[PET-OMat-S (machine-learned potential)] In4GaTe3Se2 (space group R-3m, rhombohedral) (remark: without LO-TO splitting): highest zone-center phonon = 122 cm⁻¹
[DFT-r2SCAN] intermetallic ScPd14Au (space group P4/mmm, tetragonal): lattice constant a = 5.552 Å, lattice constant c = 7.918 Å
[DFT-PBEsol] AgBO2 (space group C2/c), (001) surface, 7.6 Å film: surface energy = 0.69 J/m²
[DFT-PBEsol] GaAl2Sb3 (gallium aluminum antimonide) (space group P2, monoclinic), point defect V_{Ga}^0, 24-atom cell, μ_i = μ_i(pure element): formation energy = 2.35 eV